crystal, symmetry, system, functional, result
LaPdGeO (001), P4/nmm, slab: large, RPBE, adsorption energy of CO calculated with the RPBE functional -0.52 eV
Mn₃Co₄Ge₆ (001), Cmm2, -, RPBE, adsorption energy of CO calculated with the RPBE functional -1.05 eV; adsorption energy of COOH calculated with the RPBE functional -0.17 eV; DFT-RPBE adsorption energy of CO relative to that of COOH -0.88 eV
Pb₃Er₈Bi₅Te₂₄ (001), Cm, -, RPBE, adsorption energy of CO calculated with the RPBE functional -0.01 eV; adsorption energy of COOH calculated with the RPBE functional 0.11 eV; DFT-RPBE adsorption energy of CO relative to that of COOH -0.12 eV
CuAu₆Ga₂ (101̄1), P6̄2m, slab: large, RPBE, adsorption energy of CO calculated with the RPBE functional -0.32 eV